Computed values

orthorhombic CoNi2Al3 (Cmmm, #65), neutral Al monovacancy (next to 2 Co and 6 Ni), 24-atom supercell
functional: DFT (PBE)
density of states N(E) averaged over approximately E_F ± 0.4 eV: 0.597 states/eV per atom
spin polarization near the Fermi level: -0.01 %
highest spin moment of any atom: 0.038 μB

rhombohedral GaAlPSb (R3m, #160)
functional: PET-OMat-S (machine-learned potential)
formation enthalpy: -0.22 eV atom⁻¹